Ru$_{3}$Se$_{8}$ (R$\bar{3}$, no. 148) was studied in r2SCAN meta-GGA, where its 4d-projected electron count per Ru site in the occupied bands equals 7.1, its occupied Ru 4d band center relative to the Fermi level equals -2.21 eV, its 4p-projected electron count per Se site in the occupied bands equals 4.1 and its occupied Se 4p band center relative to the Fermi level equals -3.82 eV.
Sc$_{2}$YRb$_{3}$Se$_{6}$ (C2/m, no. 12) was studied in HSE06 hybrid DFT, where its computed band gap equals 2.4 eV.
Within r²SCAN+rVV10, Rb2U2NpS6 (C2/m) is found to have a size of the spin moment per uranium atom with spin-orbit interaction included of 2.15 μ_B, a size of the spin moment per neptunium atom with spin-orbit interaction included of 3.43 μ_B and a net μ$_{spin}$ (SOC) of 8.63 μB per formula unit.
Within r²SCAN+U, Co$_{5}$Cu$_{3}$Sr$_{7}$BaO$_{24}$ (Cm, no. 8) is found to have a mass per unit volume of 5.88 g/cm³.
Within r2SCAN meta-GGA, Ce<sub>2</sub>CuIn<sub>8</sub> (#123) (remark: One compound that might be among its lowest competing phases, Ce5Cu2In19 (structure by analogy, space group P4/mmm, with 26 atoms in its primitive cell), went uncalculated, so the energy above the hull may be too low) is found to have an energy above hull (E$_{hull}$) of 2 meV atom⁻¹.
V$_{2}$FeCaBa$_{2}$F$_{14}$ (C2/c, no. 15) was studied in r²SCAN+U, where its net spin moment equals 0.0 Bohr magnetons per atom.
CrMo$_{14}$V (P4/mmm, no. 123) was studied in r2SCAN meta-GGA, where its EFG tensor eigenvalue V$_{zz}$ for V equals -0.17 ×10²¹ V/m², its (V$_{xx}$ − V$_{yy}$)/V$_{zz}$ at the V site equals 0.00, its magnitude of e²qQ/h at the V site equals 0.208 MHz, its highest pure quadrupole resonance frequency of vanadium equals 0.045 MHz, its EFG tensor eigenvalue V$_{zz}$ for Cr equals -0.31 ×10²¹ V/m² and its (V$_{xx}$ − V$_{yy}$)/V$_{zz}$ at the Cr site equals 0.00.
KSrB$_{3}$H$_{12}$ (Pna2$_{1}$, no. 33) was studied in r2SCAN meta-GGA, where its computed band gap equals 6.6 eV.
Within r²SCAN+rVV10, ThMnTe$_{3}$ (Cmcm, no. 63) is found to have a volume of 29 Å³ per atom.
La2Cu4AsP3 (P-4m2) was studied in r2SCAN meta-GGA, where its Bader partial charge averaged over La sites equals 1.63 e, its Bader partial charge averaged over Cu sites equals 0.10 e, its Bader partial charge averaged over As sites equals -0.64 e and its Bader partial charge averaged over P sites equals -1.01 e.
Within r2SCAN meta-GGA, Mg2VRh3 (P4/mmm) is found to have a V 3d PDOS at E$_{F}$ (states/eV/V atom) of 1.49 and a Rh 4d PDOS at E$_{F}$ (states/eV/Rh atom) of 0.60.
Bi$_{4}$In$_{15}$Sb (P4/mmm, no. 123) was studied in r²SCAN+rVV10, where its width of the hyperbolic frequency range equals 0.00 eV and its average interband ε₂ between 800 and 2500 nm equals 73.